Relaxed structures from a DFT study of a Ga vacancy near the interface of Al2O3 on Ga-terminated GaAs(001)

They can include metastable forms and reference structures, such as a clean host or a free molecule. Learned potentials proposed many of the starting structures, and made any amorphous part.

A periodic cell (Al56As48Ga55H2O95, charge -1), relaxed in r2SCAN:
256
Lattice="11.3358 0 0 0 11.3358 0 -0.0466 0.1965 31.2178" pbc="T T T"
Ga 8.681 8.701 0.168
Ga 2.583 8.819 0.229
Ga 8.176 2.744 0.259
O 1.736 4.075 0.268
Ga 5.812 5.504 0.327
Ga 0.148 11.255 0.32
Ga 5.284 0.468 0.487
Ga 2.882 2.899 0.99
As 9.836 4.285 1.381
As 1.281 7.144 1.468
As 7.09 7.26 1.488
As 4.126 10.046 1.694
As 9.922 10.051 1.745
As 1.365 1.321 1.923
As 6.987 1.452 1.871
As 4.392 4.436 1.956
Ga 8.489 5.732 2.92
Ga 11.248 2.96 2.988
Ga 2.72 5.84 3.035
Ga 5.639 8.604 2.999
Ga 11.33 8.523 3.055
Ga 8.478 0.042 3.196
Ga 5.731 2.96 3.33
Ga 2.82 11.333 3.299
As 1.361 4.339 4.443
As 9.887 7.111 4.445
As 9.879 1.556 4.502
As 4.197 7.223 4.451
As 7.034 9.95 4.526
As 4.242 1.495 4.611
As 7.168 4.424 4.569
As 1.366 9.903 4.586
Ga 11.3 0.088 5.9
Ga 2.776 2.938 5.932
Ga 11.309 5.734 5.909
Ga 5.624 5.804 5.887
Ga 8.486 8.53 5.905
Ga 5.672 0.07 5.988
Ga 8.515 2.946 5.979
Ga 2.836 8.56 5.988
As 1.382 1.483 7.334
As 4.229 4.365 7.305
As 7.049 7.166 7.345
As 9.901 9.989 7.304
As 7.092 1.514 7.367
As 9.931 4.335 7.383
As 1.404 7.128 7.355
As 4.249 9.991 7.385
Ga 5.641 2.952 8.742
Ga 0.003 8.594 8.746
Ga 2.817 0.079 8.771
Ga 8.53 0.079 8.756
Ga 11.314 2.875 8.786
Ga 2.822 5.724 8.785
Ga 8.467 5.746 8.762
Ga 5.685 8.596 8.806
As 4.232 1.527 10.14
As 9.896 7.185 10.131
As 9.925 1.453 10.229
As 1.41 4.268 10.169
As 7.078 4.319 10.192
As 4.236 7.175 10.181
As 1.408 10.002 10.201
As 7.138 10.024 10.183
Ga 5.729 0.174 11.524
Ga 11.277 5.7 11.496
Ga 2.774 2.831 11.63
Ga 8.473 2.864 11.635
Ga 5.664 5.774 11.586
Ga 2.834 8.584 11.634
Ga 8.589 8.636 11.624
Ga 0.031 11.402 11.699
As 4.215 4.305 12.91
As 1.332 7.079 12.914
As 7.119 7.23 12.95
As 4.328 10.116 12.901
As 9.952 4.276 12.962
As 7.081 1.464 13.096
As 1.422 1.446 13.179
As 10.007 9.976 13.161
Ga 2.753 5.655 14.299
Ga 8.499 5.712 14.267
Ga 5.773 8.762 14.322
Ga 5.552 2.937 14.397
Ga 0.097 8.439 14.546
Ga 3.015 11.388 14.544
Ga 8.622 0.131 14.59
Ga 11.252 2.901 14.58
As 4.014 7.451 15.371
As 6.887 4.556 15.628
As 9.85 6.997 15.849
As 2.222 9.273 15.755
As 1.448 4.333 15.943
As 4.174 1.66 15.984
As 7.162 10 16.007
As 10.001 1.456 16.071
Ga 8.245 2.931 16.831
Ga 5.43 6.115 16.939
Ga 5.857 0.4 17.187
Ga 0.188 5.917 17.327
Ga 8.185 8.067 17.308
Ga 2.415 2.734 17.663
O 6.988 1.805 17.847
H 4.592 5.202 17.854
O 6.608 7.243 17.907
O 0.845 7.583 18.025
Ga 2.444 8.643 18.087
O 1.554 1.335 18.32
O 0.047 10.263 18.31
O 8.685 3.71 18.448
O 4.245 8.293 18.644
O 4.849 11.197 18.664
Al 11.001 8.695 18.788
O 11.269 5.02 18.917
O 9.332 8.019 18.85
O 2.876 3.969 19.022
Al 1.108 11.298 19.305
Al 7.551 2.46 19.445
O 2.419 10.003 19.364
Al 5.806 7.582 19.541
Al 10.019 3.863 19.681
Al 4.167 9.737 19.782
O 6.345 3.777 20.035
Al 5.223 0.814 20.064
Al 4.36 4.035 20.144
Al 1.384 4.737 20.141
O 6.93 0.768 20.285
O 9.1 2.346 20.332
O 4.93 6.008 20.261
O 1.917 6.617 20.294
O 6.074 9.304 20.349
O 0.332 3.176 20.42
O 7.316 6.898 20.382
Al 8.855 7.688 20.597
O 11.211 8.528 20.587
O 4.327 2.211 20.699
O 10.816 11.283 20.68
O 9.021 4.926 20.849
Al 7.198 5.189 20.788
O 1.825 0.793 21.09
Al 3.485 6.679 21.071
O 8.701 9.367 21.123
O 3.903 8.419 21.171
Al 7.316 10.511 21.173
O 4.365 11.003 21.178
Al 9.71 1.124 21.326
O 3.054 4.653 21.323
Al 0.603 7.092 21.393
Al 10.385 9.824 21.546
O 0.274 5.349 21.627
Al 0.892 2.141 21.683
Al 3.389 1.087 21.781
O 9.774 7.132 22.119
O 8.529 0.258 22.217
Al 5.009 9.27 22.289
Al 9.964 5.282 22.382
O 6.722 5.185 22.516
O 10.744 1.786 22.635
O 6.464 10.307 22.831
O 2.084 2.773 22.872
O 3.532 6.571 22.942
O 1.031 7.695 23.016
O 6.033 7.86 23.044
Al 2.924 4.454 23.067
O 6.648 2.112 23.253
O 9.011 3.851 23.307
Al 5.367 6.176 23.33
O 10.728 9.705 23.295
O 3.954 0.845 23.454
Al 7.225 3.788 23.499
O 4.585 4.37 23.638
O 3.708 9.411 23.619
Al 7.639 0.343 23.744
Al 10.607 7.613 23.803
Al 2.619 7.928 23.809
Al 9.826 2.446 23.989
O 10.631 5.818 24.031
Al 7.142 8.848 24.082
O 1.471 0.69 24.325
Al 5.306 1.623 24.256
Al 0.348 10.674 24.446
Al 3.044 10.902 24.465
Al 1.501 2.568 24.628
O 1.982 4.461 24.602
O 8.228 10.194 24.576
O 8.738 7.809 24.7
O 8.732 1.398 24.838
O 11.124 3.071 24.981
O 1.727 9.677 24.997
O 5.295 6.274 25.089
O 6.391 0.495 25.198
O 6.804 4.202 25.152
Al 4.989 4.448 25.411
Al 10.872 4.8 25.398
O 4.668 2.64 25.521
O 2.304 7.188 25.492
Al 9.459 9.383 25.51
O 10.984 8.164 25.567
O 6.102 8.952 25.618
O 10.594 10.773 25.822
O 3.958 11.388 25.948
Al 2.231 5.47 26.046
Al 1.299 8.468 26.229
O 9.386 5.128 26.334
Al 5.851 7.332 26.341
Al 7.772 1.155 26.407
O 2.018 2.314 26.391
Al 5.63 10.521 26.355
Al 8.961 7.093 26.502
Al 3.689 1.727 26.605
Al 7.598 4.568 26.7
O 3.746 4.863 26.664
O 0.607 5.234 26.766
O 7.335 6.501 26.828
O 7.917 2.782 27.045
O 8.863 8.911 27.109
Al 10.532 11.085 27.548
O 4.609 7.229 27.588
O 6.666 11.494 27.606
O 2.078 9.021 27.747
O 9.064 0.677 27.802
Al 0.86 2.297 27.785
O 6.052 4.523 27.804
O 4.826 9.835 27.843
O 0.693 0.552 28.024
O 10.674 3.156 28.003
O 9.945 6.915 28.001
Al 10.412 5.174 28.097
O 4.351 1.684 28.217
Al 4.514 5.534 28.268
Al 9.012 2.656 28.43
Al 3.737 8.539 28.378
O 11.006 9.697 28.507
O 8.64 4.512 28.761
Al 9.655 8.545 28.765
Al 4.844 11.319 28.757
Al 1.423 10.354 28.912
O 1.858 2.829 29.137
O 3.056 5.362 29.151
Al 7.7 11.453 29.207
Al 6.964 4.864 29.287
O 3.027 11.29 29.287
Al 3.144 1.715 29.537
O 0.112 5.344 29.587
O 5.704 6.045 29.734
O 8.429 9.841 29.719
Al 1.72 4.566 29.809
O 8.291 1.845 29.878
O 3.51 8.471 30.058
O 6.017 11.449 30.077
H 10.789 0.967 30.412
O 9.796 7.726 30.473
O 1.18 10.139 30.7
O 6.912 4.22 30.922
O 3.956 1.968 31.056
Ga 10.868 6.26 31.139

A periodic cell (Al56As48Ga55H2O95, charge -1), relaxed in r2SCAN:
256
Lattice="11.3358 0 0 0 11.3358 0 -0.0466 0.1965 31.2178" pbc="T T T"
Ga 8.665 8.695 0.147
Ga 2.571 8.824 0.232
Ga 8.162 2.741 0.26
O 1.715 4.073 0.26
Ga 5.798 5.489 0.315
Ga 0.127 11.252 0.315
Ga 5.267 0.464 0.504
Ga 2.846 2.896 1.004
As 9.805 4.292 1.389
As 1.25 7.155 1.477
As 7.053 7.261 1.484
As 4.088 10.052 1.719
As 9.881 10.055 1.739
As 1.316 1.325 1.933
As 6.957 1.465 1.884
As 4.36 4.442 1.954
Ga 8.438 5.733 2.932
Ga 11.194 2.955 3.013
Ga 2.677 5.836 3.048
Ga 5.59 8.592 3.017
Ga 11.273 8.526 3.064
Ga 8.428 0.035 3.208
Ga 5.678 2.962 3.345
Ga 2.757 11.334 3.32
As 9.813 1.552 4.531
As 1.303 4.343 4.464
As 9.823 7.119 4.462
As 4.137 7.216 4.481
As 6.973 9.951 4.545
As 4.175 1.502 4.63
As 7.106 4.428 4.591
As 1.287 9.912 4.61
Ga 11.235 5.734 5.929
Ga 5.554 5.789 5.931
Ga 8.409 8.526 5.938
Ga 5.588 0.063 6.009
Ga 11.211 0.082 5.952
Ga 2.7 2.935 5.966
Ga 8.433 2.937 6.008
Ga 2.749 8.556 6.005
As 1.295 1.487 7.378
As 6.992 1.51 7.399
As 9.843 4.339 7.405
As 4.141 4.355 7.359
As 1.308 7.138 7.385
As 6.967 7.167 7.389
As 4.151 9.99 7.405
As 9.792 9.987 7.365
Ga 2.713 0.061 8.814
Ga 8.382 0.066 8.821
Ga 5.534 2.917 8.807
Ga 11.213 2.887 8.823
Ga 2.725 5.741 8.819
Ga 8.384 5.737 8.808
Ga 5.567 8.589 8.837
Ga 11.232 8.585 8.802
As 4.12 1.475 10.219
As 9.804 1.456 10.245
As 1.305 4.303 10.203
As 6.963 4.322 10.226
As 4.121 7.191 10.239
As 9.793 7.177 10.205
As 1.306 9.988 10.257
As 6.949 10.022 10.263
Ga 2.66 2.845 11.632
Ga 11.218 5.735 11.595
Ga 5.55 5.775 11.634
Ga 5.498 0.079 11.719
Ga 8.34 2.85 11.656
Ga 2.722 8.587 11.732
Ga 8.406 8.613 11.652
Ga 11.225 11.396 11.711
As 4.094 4.293 12.935
As 9.823 4.28 12.964
As 6.942 7.247 13.037
As 1.248 1.515 13.145
As 6.938 1.453 13.132
As 1.27 7.113 13.069
As 9.813 9.98 13.126
As 4.047 10.067 13.221
Ga 8.397 5.719 14.262
Ga 5.438 2.938 14.425
Ga 2.676 5.594 14.402
Ga 8.47 0.115 14.602
Ga 11.067 2.876 14.575
Ga 11.242 8.545 14.55
Ga 5.576 8.672 14.568
Ga 2.601 0.195 14.738
As 6.954 4.391 15.633
As 4.155 7.013 15.687
As 9.779 6.994 15.802
As 1.3 4.253 15.941
As 4.069 1.679 16.034
As 9.954 1.331 16.08
As 7.081 9.992 16.077
As 1.354 9.794 16.16
Ga 8.213 2.772 16.862
Ga 5.727 5.854 17.105
Ga 5.707 0.348 17.235
Ga 0.117 5.923 17.255
Ga 2.851 8.127 17.342
Ga 8.322 8.14 17.34
O 0.113 10.021 17.454
Ga 2.35 2.724 17.631
O 6.863 1.756 17.897
O 6.687 7.326 17.9
O 1.116 7.421 17.92
H 4.994 4.989 18.183
O 1.455 1.318 18.279
O 8.561 3.695 18.43
O 9.647 8.161 18.741
O 4.163 8.346 18.665
Al 0.165 8.738 18.7
O 4.627 11.086 18.657
O 11.148 5.064 18.877
O 2.785 3.878 19.095
O 1.905 9.948 19.411
Al 1.17 0.21 19.545
Al 7.439 2.444 19.483
Al 9.888 3.88 19.646
Al 5.992 7.755 19.555
Al 3.614 9.619 19.792
Al 1.255 4.74 19.999
Al 5.175 0.542 20.077
Al 4.373 3.756 20.107
O 6.276 3.786 20.098
O 6.876 0.685 20.298
O 9.042 2.313 20.281
O 0.266 3.153 20.319
O 1.983 6.456 20.334
O 7.584 7.01 20.265
O 5.264 6.313 20.382
O 10.853 11.281 20.448
Al 9.128 7.761 20.459
O -0.005 8.5 20.522
O 6.137 9.315 20.501
O 4.341 2.03 20.639
O 8.971 4.912 20.845
Al 7.069 5.37 20.753
Al 3.622 6.598 21.029
O 1.802 0.914 21.117
O 8.848 9.408 21.065
Al 9.765 1.133 21.242
O 3.741 8.408 21.194
Al 7.411 10.492 21.205
O 4.166 10.88 21.187
O 3.505 4.674 21.336
Al 0.658 7.03 21.409
Al 10.533 9.835 21.465
O 0.303 5.258 21.606
Al 0.911 2.319 21.688
Al 3.386 1.098 21.835
O 9.951 7.139 22.048
O 8.608 0.28 22.179
Al 5.021 9.293 22.176
Al 9.959 5.265 22.336
O 6.795 5.273 22.528
O 10.786 1.803 22.562
O 2.2 2.843 22.8
O 6.5 10.36 22.833
O 3.598 6.525 22.954
O 1.093 7.675 23.012
O 6.04 7.907 23.036
Al 3.116 4.519 23.053
O 10.892 9.846 23.183
O 6.718 2.139 23.254
O 9.052 3.854 23.287
Al 5.447 6.213 23.356
O 4.044 0.872 23.46
Al 7.258 3.838 23.478
O 3.759 9.424 23.608
Al 7.701 0.371 23.716
O 4.729 4.357 23.71
Al 10.678 7.576 23.789
Al 2.706 7.921 23.752
Al 9.875 2.452 23.948
O 10.664 5.799 23.994
Al 7.143 8.906 24.054
O 1.563 0.76 24.272
Al 5.387 1.665 24.278
Al 0.428 10.749 24.42
O 8.304 10.199 24.511
Al 3.127 10.914 24.47
Al 1.6 2.627 24.602
O 2.097 4.478 24.559
O 8.815 7.814 24.669
O 8.804 1.404 24.822
O 11.2 3.089 24.911
O 1.787 9.765 25.022
O 5.363 6.31 25.114
O 6.469 0.511 25.2
O 6.902 4.244 25.154
Al 10.909 4.8 25.372
Al 5.095 4.475 25.48
O 2.365 7.225 25.457
O 11.059 8.205 25.506
Al 9.523 9.399 25.468
O 4.769 2.657 25.576
O 6.164 8.989 25.63
O 10.647 10.802 25.784
Al 2.287 5.501 26.003
O 4.026 11.418 25.953
Al 1.368 8.511 26.192
O 9.444 5.147 26.324
Al 7.83 1.173 26.395
O 2.075 2.344 26.377
Al 5.909 7.371 26.364
Al 5.684 10.553 26.371
Al 9.008 7.123 26.477
Al 3.744 1.752 26.619
Al 7.672 4.591 26.71
O 3.78 4.898 26.666
O 0.663 5.245 26.717
O 7.395 6.537 26.847
O 7.959 2.796 27.037
O 8.923 8.942 27.072
Al 10.572 11.103 27.515
O 6.707 0.186 27.614
O 4.647 7.261 27.596
O 2.109 9.038 27.739
O 9.11 0.699 27.787
Al 0.898 2.318 27.76
O 6.075 4.553 27.761
O 4.861 9.857 27.853
O 0.73 0.573 28
O 10.708 3.179 27.976
O 10.007 6.946 27.967
Al 10.453 5.199 28.067
O 4.373 1.699 28.244
Al 4.527 5.563 28.266
Al 9.05 2.663 28.421
Al 3.763 8.564 28.384
O 11.032 9.724 28.497
O 8.653 4.534 28.727
Al 9.686 8.567 28.745
Al 4.856 11.333 28.776
Al 1.442 10.368 28.906
O 1.877 2.846 29.127
O 3.078 5.377 29.164
Al 7.717 11.469 29.209
Al 6.974 4.869 29.266
O 3.041 11.298 29.291
Al 3.148 1.724 29.547
O 0.126 5.359 29.573
O 5.715 6.046 29.721
O 8.441 9.849 29.698
Al 1.734 4.579 29.806
O 8.313 1.856 29.87
O 3.514 8.49 30.063
O 6.03 11.46 30.095
H 10.779 0.959 30.396
O 9.789 7.728 30.451
O 1.18 10.152 30.696
O 6.904 4.211 30.896
O 3.933 1.964 31.081
Ga 10.861 6.26 31.131

A periodic cell (Al56As48Ga55H2O95, charge +1), relaxed in r2SCAN:
256
Lattice="11.3358 0 0 0 11.3358 0 -0.0466 0.1965 31.2178" pbc="T T T"
Ga 8.659 8.686 0.15
Ga 2.569 8.813 0.238
Ga 8.158 2.732 0.256
O 1.731 4.09 0.256
Ga 5.787 5.489 0.308
Ga 0.12 11.247 0.305
Ga 5.264 0.461 0.502
Ga 2.848 2.898 0.995
As 9.795 4.29 1.387
As 1.238 7.153 1.477
As 7.039 7.264 1.476
As 4.078 10.056 1.718
As 9.871 10.059 1.733
As 1.306 1.334 1.916
As 6.949 1.467 1.883
As 4.352 4.448 1.952
Ga 8.426 5.741 2.912
Ga 11.189 2.963 2.995
Ga 2.667 5.842 3.033
Ga 11.261 8.533 3.049
Ga 5.58 8.599 3.002
Ga 8.422 0.04 3.196
Ga 5.672 2.971 3.332
Ga 2.745 11.348 3.302
As 9.805 7.131 4.449
As 9.803 1.567 4.516
As 1.29 4.355 4.451
As 4.122 7.231 4.47
As 6.959 9.963 4.532
As 4.161 1.518 4.615
As 7.094 4.444 4.578
As 1.271 9.931 4.592
Ga 11.2 0.101 5.924
Ga 2.69 2.956 5.938
Ga 5.54 5.807 5.902
Ga 11.219 5.75 5.9
Ga 8.39 8.538 5.911
Ga 5.577 0.082 5.98
Ga 8.424 2.956 5.98
Ga 2.732 8.581 5.976
As 4.126 4.381 7.34
As 9.772 10.009 7.337
As 1.281 1.513 7.356
As 6.975 1.537 7.375
As 9.824 4.363 7.387
As 1.286 7.166 7.359
As 6.945 7.185 7.372
As 4.131 10.019 7.383
Ga 2.707 0.107 8.778
Ga 8.367 0.092 8.772
Ga 11.199 2.913 8.782
Ga 5.524 2.951 8.77
Ga 2.711 5.782 8.773
Ga 8.359 5.755 8.777
Ga 5.533 8.607 8.793
Ga 11.2 8.605 8.757
As 4.105 1.53 10.203
As 9.784 1.486 10.21
As 1.286 4.35 10.159
As 6.94 4.351 10.215
As 4.096 7.217 10.225
As 9.757 7.209 10.184
As 1.288 10.014 10.204
As 6.911 10.057 10.208
Ga 11.182 5.752 11.54
Ga 11.23 0.092 11.625
Ga 2.669 2.947 11.586
Ga 8.328 2.876 11.614
Ga 5.529 5.808 11.613
Ga 8.318 8.629 11.587
Ga 5.489 0.121 11.661
Ga 2.686 8.636 11.672
As 9.796 4.317 12.94
As 4.069 4.378 12.967
As 1.274 7.119 13.044
As 6.884 7.293 13.047
As 9.739 10.057 13.042
As 6.937 1.467 13.097
As 1.211 1.607 13.056
As 4.046 10.083 13.166
Ga 8.328 5.724 14.219
Ga 10.835 8.265 14.186
Ga 5.476 2.985 14.351
Ga 2.712 0.374 14.483
Ga 11.05 2.926 14.534
Ga 2.705 5.7 14.498
Ga 8.432 0.137 14.6
Ga 5.481 8.672 14.606
As 6.897 4.449 15.627
As 1.309 4.249 15.94
As 9.738 6.93 15.858
As 3.931 7.271 15.884
As 9.937 1.384 16.029
As 4.178 1.648 15.99
As 7.062 9.978 16.063
Ga 8.245 2.872 16.839
As 1.609 10.794 16.949
Ga 5.564 5.896 17.055
Ga 5.836 0.37 17.288
Ga 0.227 5.954 17.295
Ga 8.176 8.082 17.318
Ga 2.547 2.741 17.535
O 0.973 7.67 17.8
Ga 2.749 8.595 17.774
O 6.962 1.799 17.875
O 6.663 7.191 17.948
O 1.791 0.905 18.104
H 4.958 4.858 18.057
O 0.203 10.336 18.098
O 8.701 3.719 18.414
O 4.357 8.38 18.726
Al 11.184 8.683 18.717
O 4.779 11.222 18.732
O 9.465 8.096 18.776
O 11.276 5.125 18.918
O 2.888 3.853 18.985
Al 7.565 2.442 19.466
O 2.333 9.881 19.528
Al 10.042 3.88 19.625
Al 5.881 7.62 19.579
Al 1.225 11.252 19.638
Al 4.075 9.72 19.91
Al 5.236 0.782 20.148
O 6.412 3.78 20.068
Al 4.445 4.022 20.107
Al 1.425 4.755 20.097
O 9.172 2.299 20.246
O 6.955 0.749 20.304
O 0.395 3.15 20.261
O 5.006 6.057 20.268
O 1.942 6.602 20.263
O 7.432 6.914 20.367
O 6.112 9.309 20.445
Al 8.973 7.698 20.527
O -0.027 8.559 20.505
O 10.91 11.227 20.585
O 4.387 2.23 20.727
O 9.087 4.9 20.835
Al 7.268 5.207 20.793
O 1.879 0.906 21.027
Al 3.523 6.673 21.059
O 8.78 9.359 21.084
O 3.92 8.409 21.247
Al 7.377 10.495 21.195
O 4.327 11.023 21.246
Al 9.794 1.107 21.269
O 3.127 4.654 21.26
Al 0.615 7.061 21.383
Al 10.447 9.792 21.542
Al 0.949 2.269 21.646
O 0.364 5.263 21.626
Al 3.415 1.203 21.874
O 9.957 7.123 22.019
O 8.643 0.233 22.188
Al 5.091 9.258 22.324
Al 10.037 5.241 22.369
O 10.82 1.819 22.546
O 6.818 5.201 22.516
O 2.227 2.743 22.803
O 6.539 10.325 22.843
O 3.583 6.514 22.933
Al 3.041 4.498 23.035
O 1.102 7.676 22.988
O 6.108 7.854 23.057
O 6.73 2.092 23.255
O 9.077 3.83 23.279
Al 5.451 6.164 23.337
O 10.838 9.725 23.256
O 4.032 0.855 23.5
Al 7.285 3.781 23.496
O 4.69 4.351 23.62
Al 7.725 0.324 23.736
O 3.793 9.39 23.655
Al 10.704 7.595 23.81
Al 2.694 7.907 23.795
Al 9.897 2.424 23.954
O 10.684 5.803 24.002
Al 7.219 8.826 24.111
O 1.541 0.693 24.277
Al 5.404 1.609 24.292
O 2.075 4.432 24.55
O 8.327 10.167 24.543
Al 0.427 10.674 24.454
Al 3.131 10.889 24.49
Al 1.596 2.567 24.612
O 8.82 7.784 24.675
O 8.822 1.374 24.816
O 11.206 3.066 24.916
O 1.802 9.689 25.011
O 6.873 4.211 25.141
O 5.338 6.272 25.088
O 6.486 0.47 25.207
Al 5.06 4.441 25.422
Al 10.901 4.78 25.381
O 4.754 2.635 25.542
O 2.353 7.174 25.464
O 11.066 8.174 25.538
Al 9.539 9.366 25.512
O 6.176 8.945 25.634
O 10.659 10.767 25.816
Al 2.276 5.45 26.012
O 4.037 11.388 25.968
Al 1.374 8.463 26.227
O 9.426 5.12 26.313
Al 7.843 1.134 26.408
O 2.076 2.303 26.376
Al 5.887 7.325 26.353
Al 5.696 10.51 26.39
Al 8.992 7.077 26.499
Al 3.754 1.731 26.62
O 3.782 4.849 26.641
Al 7.646 4.554 26.709
O 0.655 5.211 26.723
O 7.372 6.492 26.826
O 7.959 2.767 27.022
O 8.908 8.893 27.088
Al 10.58 11.086 27.546
O 4.631 7.223 27.581
O 6.718 11.488 27.618
O 9.117 0.68 27.791
Al 0.898 2.295 27.77
O 6.07 4.514 27.773
O 2.119 9.012 27.753
O 4.87 9.82 27.867
O 0.74 0.55 28.016
O 10.704 3.154 27.977
O 9.992 6.907 27.981
Al 10.436 5.161 28.084
O 4.379 1.674 28.243
Al 4.522 5.524 28.252
Al 9.044 2.638 28.419
Al 3.772 8.525 28.401
O 11.036 9.691 28.501
O 8.645 4.504 28.724
Al 9.685 8.537 28.758
Al 4.849 11.301 28.785
Al 1.45 10.344 28.918
O 1.881 2.831 29.129
O 3.048 5.373 29.113
Al 7.709 11.448 29.223
Al 6.966 4.848 29.271
O 3.046 11.278 29.302
Al 3.153 1.708 29.547
O 0.113 5.333 29.581
O 5.697 6.022 29.713
O 8.442 9.833 29.703
Al 1.729 4.57 29.796
O 8.303 1.839 29.871
O 3.519 8.468 30.079
O 6.025 11.441 30.101
H 10.772 0.945 30.381
O 9.784 7.711 30.462
O 1.177 10.141 30.703
O 6.905 4.212 30.907
O 3.936 1.962 31.079
Ga 10.857 6.244 31.133
